Simulation summary

When a neutral S vacancy (site 3 of 5) in a sheet of Hf2TiS5Se (27-atom cell) is calculated with r²SCAN+D3(BJ)-ATM, the net spin magnetic moment per cell is 2 μ_B and the maximum site-projected spin moment is 0.452 μ_B.

We ran DFT-PBEsol on HfPt7 (I4/mmm) and found that its lowest optical phonon frequency at Γ (imaginary shown as negative) is 84.44 cm⁻¹.

We ran DFT-r2SCAN on CuAl2-type Ta₂Ni (I4/mcm) and found that its density of states within about 0.4 eV of the Fermi energy is 0.851 states/eV per atom.

We ran DFT (LDA) on Mg₄PbP₂As₂ (P4/mmm) and found that its density of states within about 0.4 eV of the Fermi energy is 0.493 states/eV per atom.